First-principles data

Na2HOCl in P21/m was studied in r2SCAN, where its calculated density equals 2.170 g/cm3, its mean NN distance equals 1.855 Å, its b lattice parameter equals 3.634 Å, its length of lattice vector c equals 7.265 Å and its avg. distance from Cl to its 2 NNs equals 2.705 Å.

Ti2SSe3 in P-1 was studied in rVV10, where its lowest optical-branch frequency at the BZ center (negative for an imaginary mode) equals 28.35 cm⁻¹.

Within GFN1-xTB (tight binding), Ga5PAs4 in I-4m2 (+1.6% biaxial strain in (001), no Poisson relaxation) (remark: without LO-TO splitting) is found to have a highest-frequency Γ mode without LO–TO splitting of 299 cm⁻¹.

La2AsSe in P4/mmm was studied in PET-OMat-S (machine-learned potential), where its ΔH_f equals -1.8 eV atom⁻¹.

Within PBEsol, Sc2SnO in R-3m is found to have an atomic volume of 16 Å³ per atom.

Ti2WIn in P4/mmm (+1% strain applied along the [110] axis) was studied in optB86b-vdW, where its atomic volume equals 17 Å³ per atom.

Within r2SCAN, Sc5Al3N8 in Immm is found to have a harmonic average of the effective mass of holes over crystal directions of 0.399 mₑ.

Within PET-OMAD-S (machine-learned potential), Sc6YN7 in I4/mmm is found to have a bulk elastic modulus of 194 GPa.

Within PET-MAD-S 1.6+D3(BJ) (machine-learned potential), rhombohedral selenium in R-3 (remark: doubtful: it relaxed to a cell whose proportions differ from the given one's by over 8%) is found to have a lowest optical-branch frequency at the BZ center (negative for an imaginary mode) of 61.82 cm⁻¹.

Cs2HgTe in Fm-3m was studied in rMS-RPBEl, where its computed direct gap E_g,dir equals 2.223 eV.

Within r2SCAN, RbNaH2 in Amm2 is found to have a ΔH_f of -0.2 eV atom⁻¹.

Within BEEF-vdW, Au4Ag in C2/m is found to have an average DOS within approximately ±0.4 eV of the Fermi level of 0.272 states/eV per atom.

CH4 (methane) in C2/c (under 2 GPa pressure) was studied in HISS, where its computed direct gap E_g,dir equals 10.40 eV.

Within PBEsol, Ca3YLu2Co6 in Cmmm is found to have a Debye temperature derived from elastic moduli of 298.2 K.

Within PET-MAD-S 1.6 (machine-learned potential), Al7P2Bi3Sb2 in R3m is found to have an elastic stiffness constant C44 of 27.94 GPa, a Voigt-Reuss-Hill Poisson ratio ν_VRH of 0.266, a longitudinal wave velocity of the polycrystalline aggregate of 4.416 km s⁻¹, a transverse acoustic velocity v_T in polycrystalline form of 2.495 km s⁻¹ and a Debye temperature derived from elastic moduli of 272.3 K.

CsLi2Bi in Pmmn was studied in PBEsol, where its bulk elastic modulus equals 15 GPa.

Within r2SCAN+rVV10, FeC4O4 in Ibam is found to have a calculated density of 2.254 g/cm3, a mean NN distance of 1.215 Å, a unit-cell parameter a of 6.656 Å, a b lattice parameter of 13.68 Å, a length of lattice vector c of 5.433 Å and an avg. distance from Fe to its 4 NNs of 1.791 Å.

Sc4La3GaO12 in P-1 was studied in PBEsol, where its harmonic average of the effective mass of holes over crystal directions equals 1.598 mₑ, its arithmetic mean of the Voigt and Reuss shear moduli equals 48.15 GPa, its E_VRH equals 129.3 GPa, its Voigt-Reuss-Hill Poisson ratio ν_VRH equals 0.342 and its longitudinal wave velocity of the polycrystalline aggregate equals 6.171 km s⁻¹.

Within HSE06, K2AgRhH6 in P-3m1 is found to have a ΔH_f of -0.3 eV atom⁻¹.

PbSi3Ge8 in P1 was studied in PBEsol, where its bulk elastic modulus equals 66 GPa.

CrCu8 in I4/mmm was studied in r2SCAN (remark: without LO-TO splitting), where its highest-frequency Γ mode without LO–TO splitting equals 254 cm⁻¹.

Within PET-MAD-S 1.6 (machine-learned potential), GaAl4N2As3 in R3m (+1.5% biaxial strain in (0001), no Poisson relaxation) is found to have a lowest optical-branch frequency at the BZ center (negative for an imaginary mode) of 55.26 cm⁻¹.

Within r2SCAN-L, HfSnGe2O8 in C2/m is found to have a harmonic average of the effective mass of holes over crystal directions of 1.591 mₑ.

palmierite-type Ba3Nb2O8 in R-3m (-2.4% biaxial strain in the (0001) plane, other dimensions held) was studied in HSE06, where its computed direct gap E_g,dir equals 6.393 eV.

InGaAs2O8 in Immm was studied in r2SCAN, where its electron effective mass m* equals 0.22 mₑ.

SrSnV2O8 in P-3m1 (-3% biaxial strain in the (11-20) plane) was studied in r2SCAN, where its strain component in the direction normal to (11-20) equals 2.615 %.

Within r2SCAN+D3(BJ), Al4BiAsSb2 in R3m is found to have a ΔH_f of -0.2 eV atom⁻¹.

Within PBEsol, Ag6CuNiIn4 in Cm is found to have an atomic volume of 17 Å³ per atom.

Mn2Fe3 in Fmmm (under 6 GPa pressure) was studied in HSE06 (remark: doubtful: it relaxed to a cell whose proportions differ from the given one's by over 8%), where its computed VBM–CBM gap equals 0.0 eV.

Within PBEsol, Al2PSb in R3m is found to have an atomic volume of 25 Å³ per atom.

Within EAM (force field), Ag9Au in P4/mmm (remark: without LO-TO splitting) is found to have a highest-frequency Γ mode without LO–TO splitting of 172 cm⁻¹.

Within r2SCAN+D3(BJ), 3R-zinc indium sulfide (remark: without LO-TO splitting) is found to have a highest-frequency Γ mode without LO–TO splitting of 373 cm⁻¹.